Calculated properties

* interfacial O vacancy in the SiO2/Si(001) model 3, 2.7 Å from interface 1 in a-SiO2, coordinated by 2 Si: DFT-r2SCAN (remark: one site in one model; one charge is only metastable; the same calculation in HSE06 missed its lab check) ε(+1/0) − E_VBM, Si -3.47 eV